compound	symmetry	case	theory	remark	result
RuSiSe	Pmn21	-	r²SCAN+rVV10	-	E_f -0.43 eV atom⁻¹
ScBiTeO6(0001) surface	P-31c	-	DFT (r2SCAN)	-	surface energy γ 0.65 J/m2
Pt2Ta	Cmcm	-	revTPSS	-	magnetization M 0.00 μB per atom
BaCaMgTe3	Pnma	-	Meep, on r²SCAN with the gap of HSE06	-	zone efficiency of a planar lens at 532 nm 68 %
RuCo3B5	I41/amd	-	DFT (r2SCAN)	-	bulk elastic modulus 313 GPa
Ga2TlRbTe3	C2/m	-	r²SCAN+rVV10	-	ρ_calc 5.48 g/cc; cohesive energy E_c 3.00 eV atom⁻¹
Li9Al10O19	R3	-	TASK	-	computed band gap 3.19 eV
ScRh3O6	R3	-	DD-RSH-CAM with spin-orbit coupling	-	computed band gap 2.94 eV
Bi2Pb3Te6	Cmcm	-	r²SCAN+rVV10	without spin-orbit coupling	computed band gap 0.62 eV
CoRhP	F-43m	(111) surface, no spin	DFT (r2SCAN)	-	surface energy γ 1.83 J/m2
GaMn3Ba2As4	C222	double counting: fixed, bands: r2scan, kelvin: 600	r²SCAN+DMFT at 600 K with a fixed double counting, paramagnetic, with an assumed rate for phonons	-	ρ_DMFT(600 K) 954 uOhm cm; Seebeck coefficient S of the paramagnetic phase at T = 600 K from DMFT -64 μV K⁻¹
IrO3 (iridium(VI) oxide)	P6322	(10-11)-oriented surface	DFT (r2SCAN)	-	surface energy γ 1.20 J/m2
Tm9Ca4H4O8F15	P21/m	-	DFT (r2SCAN)	-	V/N 12.6 Å3/atom
InCd12Na	P-6	-	DFT (r2SCAN)	-	highest Γ-point phonon frequency without LO–TO splitting 202 cm^-1; wavenumber of the softest optical phonon 30 cm^-1; frequency of Na vibrating in phase with its periodic images 177 cm^-1
Zn9Cu6Mg2Ca2(01-11) surface	R-3m	-	DFT (r2SCAN)	-	surface energy γ 1.11 J/m2
Th3BiTe2	P4/mmm	-	r²SCAN+rVV10	-	magnetization M 0.00 μB per atom
Mo4TiN3	I4/mmm	-	DFT-LDA	-	bulk elastic modulus 335 GPa
MgNaBSe3	Pnma	-	HSEsol	-	magnetization M 0.00 μB per atom
CaVO(AsO4)	P21	-	Boltzmann equation in the hybrid HSE06	-	relative coherence contribution to the lattice thermal conductivity at room temperature (BTE, HSE06) 32.73 %; HSE06 average phonon linewidth-to-frequency ratio at room temperature 3.7 %
TaAuCu2Te4	P-42m	carriers: holes	PBEsol, with HSE06's band energies	-	μ_h (best axis, full matrix elements) 840 cm²/(V s); basal-plane hole mobility (tetragonal, trigonal or hexagonal crystal) 690 cm²/(V s); hole mobility parallel to the c axis of a uniaxial crystal 840 cm²/(V s); μ(m*_DOS/m_0)^(3/2) for holes 160 cm²/(V s); momentum scattering time of holes 160 fs; p-type Seebeck coefficient magnitude predicted by that model for 10¹⁸ carriers/cm³ 350 μV K⁻¹
Sc2LaBaTlSe2S4	Cc	temperature: 300	Boltzmann equation in PET-MAD, on a structure that the potential relaxed and DFT didn't	-	off-diagonal fraction κ_OD/κ_L at room temperature (phonon Boltzmann transport, MLFF) 52.66 %; τ_4ph⁻¹/τ_tot⁻¹ for heat-carrying phonons at room temperature (machine-learned potential, Boltzmann equation) 11.4 %; phonon mean-free-path at a normalised accumulated thermal conductivity of 0.5 at room temperature (Peierls–Boltzmann equation, ML interatomic potential) 4.3 nm; phonon thermal conductivity along a at room temperature from the BTE with MLIP force constants 0.57 W/m·K; lattice contribution to the thermal conductivity along b at room temperature (Boltzmann transport, ML interatomic potential) 0.37 W/m·K; κ_L along c at room temperature (MLIP-BTE) 0.53 W/m·K
Ba3Ag2Ge2Te8	I-42d	temperature: 300	Boltzmann equation in PET-MAD, on a structure that the potential relaxed and DFT didn't	-	MLIP-BTE average phonon linewidth normalized by frequency at room temperature 18.55 %
CsOF8P	P-1	-	r²SCAN+rVV10	-	shear modulus G 5 GPa; Young's modulus E 13 GPa
RuLa2N3	C2/c	-	r²SCAN+rVV10	-	E_f -1.08 eV atom⁻¹